Computed values

Within GGA-PBEsol, randomly distributed C interstitials in Nb (Im-3m, No. 229) (6.0 per 100 lattice sites) is found to have a typical distance from C to the nearest C of 4.07 Å, a typical distance from C to the nearest Nb of 2.05 Å and a typical distance from Nb to the nearest Nb of 2.77 Å. An ordered monolayer of the sulfonic acid C12H26O3S (R-SO3H → RSO3* + ½ H2, R = dodecyl) on clean nickel (111) surface (3.85 molecules per nm², 1 per cell) was studied in r²SCAN+rVV10 on rev-vdW-DF2 geometries (remark: not checked against measurements; uncertain by about 0.2 μB), where its change in the ferromagnetic slab's spin moment on coating equals 0.2 μB per molecule. The etch step *TaF + *F → TaF2(g) (the Ta is an adatom, and takes F from the terrace) on F-covered Ta(110) (0.8 F atoms per nm² on the terrace) (1.23 nm² cell) was studied in r²SCAN+rVV10 (remark: not checked against measurements; the open-shell product is less sure), where its reaction energy (to the separated products) equals 4.98 eV and its desorption energy of the gaseous product equals 5.32 eV. Within DD-r²SCAN + one-dimensional multiphonon theory with HSE06 coupling, N substituting for O (N_O) in monoclinic ZrO2 (P2_1/c, No. 14) (on the O site with 3 Zr neighbours at a mean 2.09 Å, net spin 1 μB at charge +2 and 0 μB at charge +1, in a metastable form at charge +1) (remark: it has rearranged away from the named sites; one charge is never the lowest (negative U); other routes probably dominate; depends on where the coupling is taken; such values missed their lab check badly, and real capture can be far faster) is found to have a direct multiphonon capture cross-section at 300 K (electron capture at charge +2) of 3.2e-24 cm². Within PBEsol ΔSCF on r²SCAN+rVV10 geometries, an I atom (bonded to Ti of the surface; one of 4 alike) of reacted SiI4 (split into Si (on Si and Ti) and 4 × I (on Ti)) on clean C54 TiSi2(001) surface (coverage 0.64 per nm²) (remark: not checked against measurements; the thin slab distorts; the surface is metastable, as it has a lower form; other products may be lower) is found to have a core-level I 3d5/2 binding-energy shift (relative to I bonded to Si in gaseous SiI4, after adding the adsorbate-free surface's work function) of -3.79 eV. Within HSE06 on r²SCAN geometries, a Ga atom (bonded to 4 O at 1.82 to 1.88 Å) (the lower in coupling of 2 such) in amorphous In-Ga-Zn oxide (In:Ga:Zn = 1:4:1) (defect-free, quenched sample 5) (remark: such values missed their lab check; a learned potential made the glass) is found to have a quadrupole coupling C_Q of ⁷¹Ga of -8.9 MHz. Within B2GP-PLYP-D3(BJ)//ωB97X-D3(BJ), the gas-phase ion-pair formation e⁻ + La(NMe2)3 → La(NMe2)2⁺ + NMe2⁻ + e⁻ (remark: not checked against measurements) is found to have a thermochemical threshold energy at 0 K of 7.57 eV. Pd substituting for Zn (Pd_Zn) in ZnO (charge -1, spin 1/2, about Cs symmetry, nucleus: O with 4 Zn at 1.98 to 1.99 Å, 3.09 Å from the atom with the most spin) was studied in HSE, where its isotropic ¹⁷O hyperfine coupling a equals -21.7 MHz, its axial ¹⁷O hyperfine coupling b (A∥ = a + 2b) equals -3.20 MHz, its quadrupole coupling eQVzz/h of ¹⁷O equals 0.53 MHz, its field-gradient asymmetry η equals 0.04, its net spin on the atom (in its Voronoi cell) equals 0.023 electrons and its net s spin on the atom (in its PAW sphere) equals 0.003 electrons. P on Ga's site in zinc-blende GaP (F-43m) (charge +1, spin 1/2, about C3v symmetry, nucleus: Ga with 4 P at 2.36 to 2.37 Å, 9.86 Å from the atom with the most spin, mean of 3 alike) was studied in DD-PBE0 on HSE06 geometries, where its net spin on the atom (in its Voronoi cell) equals 0.004 electrons. A Zn atom (bonded to 4 O; 3.55 Å from the defect) at interstitial H (charge -1; as a hydroxyl; nearest metals Ga at 2.4 Å, Ga at 2.6 Å, Ga at 2.9 Å, Zn at 3.0 Å and Ga at 3.1 Å) in amorphous Ga-Zn oxide (Ga:Zn = 2:1) was studied in HSE06 on r²SCAN geometries (remark: such values missed their lab check; a learned potential made the glass; metals trap two of the electrons), where its quadrupole coupling C_Q of ⁶⁷Zn equals 12.7 MHz. the aqueous oxidation of the Si-Si bond of SiH(OH)-SiH2 in the ring SiH(OH)(SiH2)5 (a cluster model of amorphous silicon) by peracetic acid (3 further explicit waters, etchant at 1 mol/L, multistep oxidation) was studied in r²SCAN-D4/SMD//B3LYP-D4 (remark: this method missed its lab check; the change with temperature is unreliable), where its log10 of the Eyring rate per bond in s⁻¹ (80 °C, 1 mol/L of etchant) equals 3.0. Within detailed balance with unit sticking on rev-vdW-DF2, AlH2(Me-amd) adsorbed on Al-terminated RuAl(100) (Me-amd: N,N'-dimethylacetamidinate) (remark: this method missed its lab check on binding energies) is found to have a log10 of the desorption rate constant in s⁻¹ (300 °C) of -1.4 and a log10 of the desorption rate constant in s⁻¹ (400 °C) of 1.7. A complex of Si substituting for Ga and an As-on-Ga antisite (Si_Ga–As_Ga) in GaAs (charge +1) was studied in r²SCAN (remark: such values missed their lab check, which had only other elements; one k-point can split like atoms by about 0.3 eV), where its initial-state Ga 2p binding-energy shift from the perfect crystal (mean over 2 atoms 3.5 Å from the defect's centre) equals 0.40 eV, its initial-state Ga 2p binding-energy shift from the perfect crystal (one atom 4.5 Å from the defect's centre) equals 0.26 eV, its initial-state Ga 2p binding-energy shift from the perfect crystal (mean over 2 atoms 5.3 Å from the defect's centre, the lower in value of 2 sorts there) equals 0.18 eV, its initial-state Ga 2p binding-energy shift from the perfect crystal (mean over 3 atoms 5.3 Å from the defect's centre, the higher in value of 2 sorts there) equals 0.28 eV and its initial-state Ga 2p binding-energy shift from the perfect crystal (one atom 6.0 Å from the defect's centre) equals 0.12 eV. the exchange reaction Hf(CH3)I3(g) + Al(CH3)3(g) → Hf(CH3)2I2(g) + Al(CH3)2I(g) was studied in CCSD(T)//ωB97X-D3(BJ) (remark: not checked against measurements), where its reaction enthalpy at 298 K equals 24.3 kJ/mol. P interstitial migration in NiSi (Pnma, No. 62) (at rest P takes a site of Si and pushes that atom out, in the fastest direction, along [010]) was studied in r²SCAN+rVV10 + harmonic transition-state theory on rescaled r²SCAN geometries and vibrations (remark: not checked against measurements; the lowest interstitial has a host atom off its site, which may take a high barrier to reach; in the undisturbed crystal it would dissolve less, bind to vacancies much more strongly and perhaps move faster; one saddle of the network is mostly a move of host atoms, with an assumed prefactor; most of the impurity would be trapped at vacancies, so a measured diffusivity would be lower; reaching this path from the most stable site may cost more), where its log10 of the diffusivity in m²/s (100 °C) equals -29.2, its log10 of the diffusivity in m²/s (400 °C) equals -19.4, its log10 of the diffusivity in m²/s (800 °C) equals -14.9, its activation energy of diffusion (Arrhenius slope at 400 °C) equals 1.62 eV and its log10 of the diffusion prefactor D0 in m²/s (400 °C) equals -7.3. Within r²SCAN with half a core hole, an O atom (of a hydroxyl; neighbours In at 2.15 Å (which has 5 O), In at 2.23 Å (5 O), In at 2.44 Å (6 O); H at 0.983 Å; 0.98 Å from the defect) at interstitial H (charge +1; as a hydroxyl; nearest metals In at 2.6 Å, In at 2.8 Å, In at 2.9 Å, In at 2.9 Å and In at 3.1 Å) in amorphous oxide of In and Zn in the atomic ratio 5:1 (1 eV broadening, energy scale calibrated to ZnO's measured peak) (remark: not checked against measurements; a learned potential made the glass) is found to have a peak cross-section of the O K-edge absorption (1st of 3 peaks) of 0.72 Mb, a peak cross-section of the O K-edge absorption (2nd of 3 peaks) of 1.42 Mb and a peak cross-section of the O K-edge absorption (3rd of 3 peaks) of 0.53 Mb. Interstitial N (N_i) in PtAl2 (Fm-3m, No. 225) (having pushed one Pt off its site) was studied in LAK + defect scattering theory (remark: not checked against measurements; less reliable, as a host atom has left its site), where its residual resistivity in the dilute limit equals 18.5 μΩ cm per at.%. Within DFT-LDA, polar orthorhombic (Pca21) ZrO2 with Sc on 6.25% of the cation sites and H on 3.12% of the anion sites (stress-free, one quasi-random Zr30Sc2O62H2 cell, single domain, axis 1 the long one and 3 along the polarization as counted from fluorite) (remark: not checked against measurements) is found to have an elastic constant C44 of 82 GPa, an elastic constant C55 of 90 GPa and an elastic constant C66 of 123 GPa. A free-standing (001) nanofilm (thickness 0.57 nm) of TaP (I4_1md, No. 109) (4 atomic layers, unlike faces with the top one Ta-terminated, with 9 N atoms/nm² adsorbed in an ordered layer on the top face, 300 K, current along the more conductive in-plane <100> axis) was studied in PBEsol + non-self-consistent spin-orbit coupling on rescaled r²SCAN geometries (remark: not checked against measurements), where its ballistic conductance per width equals 6.27 G₀/nm, its ballistic conductance per cross-sectional area equals 0.857 ×10¹⁵ S/m², its ratio to the bulk's ballistic conductance per area equals 24.0 and its ratio to the bulk's conductivity (at the same constant relaxation time) equals 21.0. Within r²SCAN+rVV10, a Cl atom (in Cl4W; bonded to W, and to Pd of the surface; one of 3 alike) of the adsorbed product of the step WCl5 → WCl4* + Cl* on bare Pd(111) surface (coverage 0.95 per nm²) (remark: the product may have lower forms) is found to have a bond length Cl-W of 2.42 Å, a bond length Cl-Pd (to the surface) of 2.57 Å and a height above the adsorbate-free surface's top heavy atom of 2.4 Å. An O atom (bonded to 3 Ga; 3.06 Å from the defect) at an O vacancy (charge 0; the missing O was bonded to 3 Ga; nearest metals Ga at 1.6 Å, Ga at 1.8 Å, Ga at 2.1 Å, Ga at 3.1 Å and Ga at 3.3 Å) in Ga2O3 with an amorphous structure was studied in HSE06 on r²SCAN geometries (remark: such values missed their lab check; a learned potential made the glass), where its quadrupole coupling C_Q of ¹⁷O equals 5.04 MHz. Within PBEsol ΔSCF on r²SCAN+rVV10 geometries, a C atom (in C5H5Ru; bonded to H, 2 C and Ru; one of 5 alike) of the adsorbed product of the step RuCp2 → Ru(C5H5)* + C5H5* on Pt(111), with a quarter layer of O in fcc hollows (2×2) (coverage 0.94 per nm²) (remark: its lab check passed, but had no case like this; the program warned about the relaxation's electronic state; the product may have lower forms) is found to have a core-level C 1s binding energy (from the Fermi level, calibrated to one measured line) of 284.63 eV. An O atom (bonded to 2 In, 1 Ga and 1 Zn; 2.88 Å from the defect) at interstitial H (charge -1; as H on metal; nearest metals Ga at 1.6 Å, In at 2.1 Å, In at 2.9 Å, Zn at 3.4 Å and Ga at 3.7 Å) in amorphous phase of In-Ga-Zn-O with 2:1:3 cation stoichiometry was studied in r²SCAN (remark: such values missed their lab check; a learned potential made the glass; usually not the lowest form at this charge; includes a lasting rearrangement of the glass), where its quadrupole coupling C_Q of ¹⁷O equals -2.47 MHz and its field-gradient asymmetry η equals 0.46. Within r²SCAN ΔSCF on r²SCAN+rVV10 geometries, a Si atom (in Cl3Si; bonded to 3 Cl, and to O of the surface) of reacted SiCl4 (split into Cl3Si (on O) and CH3Cl (with CH3 from the slab, with no bond to the surface)) on α-cristobalite SiO2(101) with 4.9 OCH3 per nm² (coverage 0.61 per nm²) (remark: its lab check passed, but had no case like this; other products may be lower) is found to have a core-level Si 2p3/2 binding energy (from the vacuum level of the adsorbate-free surface, calibrated to one measured line) of 108.60 eV, a core-level Si 2p3/2 binding-energy shift (relative to the substrate's own line) of 1.00 eV, an initial-state part of the Si 2p3/2 shift (relative to the substrate's own line) of 1.42 eV and a final-state (screening) part of the Si 2p3/2 shift (relative to the substrate's own line) of -0.42 eV. Within DD-PBE0 on HSE06 geometries, a complex of an O vacancy and Hf substituting for Al (V_O–Hf_Al) in corundum (Al2O3) (charge -2, spin 1/2, about C1 symmetry) is found to have a net spin on all the Al atoms of 0.30 electrons, a net spin on all the Hf atoms of 0.44 electrons and a net spin on all the O atoms of 0.26 electrons. Within HSE06-D3(BJ)//r²SCAN+rVV10, the etch step *NH + HF(g) → F (held as an anion, near the surface but with no covalent bond to it) + *NH-H (HF splitting its H-F bond) on (10-10) surface of AlN with one NH2 bonded to each outermost aluminum atom and one H to each outermost nitrogen atom (0.93 nm² cell) (remark: not checked against measurements; other bonds change too) is found to have a reaction energy (from the separated reactants to the product) of -1.04 eV. Within optB88-vdW//rev-vdW-DF2, SiH2Cl adsorbed on Si-terminated IrSi(011) (axes b < a < c) precovered with 4.4 PF3 per nm² (1.57 nm² cell) (remark: the same calculation in rev-vdW-DF2 missed its lab check on clean surfaces) is found to have a formation energy (against SiH4(g), HCl(g) and H2(g)) of -1.37 eV and a change in adsorption energy from the clean surface (positive if weaker) of 0.95 eV. Within DD-RSH-CAM, As substituting for Bi (As_Bi) in BiSbTe3 (P2/m, No. 10) (an ordered alloy) (remark: this method missed its lab check) is found to have an only stable charge of 0.00 e. Within rev-vdW-DF2//r²SCAN+rVV10, SiH2(NHtBu)2 adsorbed on bare GaN(10-10) (coverage 0.55 per nm², intact) (remark: not checked against measurements; partly dissociated, with a bond stretched by over 18%) is found to have an adsorption energy (negative if bound) of -3.39 eV. Within r²SCAN+rVV10//rev-vdW-DF2, SiH3N(CH3)2* → SiH2N(CH3)2* + H* on the Si-terminated CoSi2(111) surface with 3.4 acac/nm² preadsorbed (1.49 nm² cell, acac: acetylacetonate) (remark: the same calculation in rev-vdW-DF2 missed its lab check on clean surfaces' barriers; the layer has a lower arrangement that the search missed; the surface itself rearranges; counts from the reactant's rearranged layer; the top may be too high, as its layer is in a higher form than the reactant's; the clean surface was searched harder than the layer; it binds differently on the clean surface; the clean surface's cell may differ in width; the clean surface's value is doubtful) is found to have an energy of the transition state less that on the clean surface, both relative to the gas of 1.99 eV. Within r²SCAN, dangling bond on a germanium atom with two Ge and one O nearest neighbors, in the vicinity of the HfO2/Ge(001) interface (0.4 Å into the Ge from interface 2, the lower (001) face of Ge against HfO2, total charge -1, reaction: Ge-H + H in a bond of the channel → bare Ge + H2) (remark: one path at one site in one model; the bonds that change differ from those named; may include a change elsewhere in the stack; an end point may not be fully relaxed; the path dips below its start; the reactants have a lower arrangement; the products have a lower arrangement; not checked against measurements) is found to have a reaction energy (final less initial state) of -0.71 eV. Within optB88-vdW//rev-vdW-DF2, cyclo[CH2CH2CH2CH2CH2CH2] adsorbed on Si/Ti-terminated Ti5Si3(0001) (remark: the same calculation in rev-vdW-DF2 missed its lab check on binding energies; the program warned about an electronic state) is found to have a harmonic free energy of adsorption at 10 Pa (200 °C) of 0.33 eV, a harmonic free energy of adsorption at 10 Pa (300 °C) of 0.56 eV and a harmonic free energy of adsorption at 10 Pa (400 °C) of 0.78 eV.